Computed values

Crystal & Symmetry & Case & Functional & Remark & Result \\
\hline
WTiMo2S8 & Imm2, No. 44 & - & r2SCAN+D3(BJ) & - & lattice parameter a 3.194 Å; lattice constant b 24.40 Å; unit-cell edge length c 5.579 Å \\
Sn$_4$S$_3$Se$_2$Te$_3$ & P3m1, #156 & neutral missing sulfur atom (site 1 of 3), 36-atom cell, from the pure elements & PET-OMAD-S (machine-learned potential) & doubtful: it includes the strain energy of another functional's geometry & E$_f$ 0.4 eV \\
NbW$_2$SnS$_8$ & P3m1, #156 & neutral missing sulfur atom (site 4 of 8), 36-atom cell & HSE12s+SOC & - & DOS near E$_F$ (about ±0.4 eV) 0.091 states/eV per atom \\
antimony trisulfide (Sb$_2$S$_3$) & P2$_1$/m, #11 & free-standing 2D crystal, 2 layers & EV93 & - & conduction band minimum below the vacuum level 3.4 eV \\
ordered Ca$_{0.5}$Sr$_{0.5}$Cd & R3m, #160 & - & PET-OMat-S (machine-learned potential) & doubtful: it relaxed to a cell whose proportions differ from the given one's by over 8% & V/N 35 Å³/atom \\
tetragonal scheelite bismuth vanadate & I4$_1$/a, #88 & silver-for-bismuth substitution, 1 in 4 & DFT (PBEsol) & - & ΔE$_{sub}$ 5.1 eV \\
CsPbBiCl$_6$ & P312, #149 & neutral native cesium interstitial, 27-atom cell & MN15 & - & calculated widest DOS gap near the Fermi level E$_F$ 4.235 eV; net magnetic moment of the simulation cell (spin only) 1 μ_B; largest atomic spin magnetic moment 0.124 μ_B \\
hexagonal cesium vanadium trichloride (10$\bar{1}$0) surface & - & 12.4 Å film & HSE06 hybrid DFT & not the ground state & largest atomic spin magnetic moment 2.635 μ_B \\
Nb2WVS8 & Pmm2 & neutral Nb vacancy (site 2 of 2), 24-atom cell & rVV10 & doubtful: the cell, or its vacuum, may be too small for this result & DOS near E$_F$ (about ±0.4 eV) 0.447 states/eV per atom; spin polarization P close to the Fermi level -8.05 %; net magnetic moment of the simulation cell (spin only) 1.133 μ_B \\
hafnium germanate (HfGeO$_4$) & I4$_1$/amd, #141 & - & HSE06 hybrid DFT & - & calculated smallest direct gap 6.292 eV \\
Au$_3$Ag$_2$In$_2$ (110) surface & C2/m, #12 & 7.6 Å film & r2SCAN meta-GGA & - & DOS near E$_F$ (about ±0.2 eV) 0.297 states/eV per atom \\
Ca$_2$RhF$_8$ (001) surface & C2/m, #12 & 12.7 Å film & BEEF-vdW & doubtful: it includes the strain energy of another functional's geometry & specific surface energy 0.4 J m-2 \\
NbCoCuIn (110) surface & F$\bar{4}$3m, #216 & 6.5 Å film & HSE06 hybrid DFT & - & E$_{vac}$ − E$_F$ 4.5 eV \\
NiCo$_2$Se$_4$ (010) surface & C2/m, #12 & 5.3 Å film & optPBE-vdW & - & magnetic moment per atom 0.1 μ_B/atom \\
CsCuF$_3$ (100) surface & P4/mbm, #127 & 6.4 Å film & r2SCAN+rVV10 & - & specific surface energy 0.4 J m-2 \\
Mg$_4$La$_2$IrRh (010) surface & Amm2, #38 & 8.3 Å film & r2SCAN+SOC & - & DOS near E$_F$ (about ±0.2 eV) 0.689 states/eV per atom \\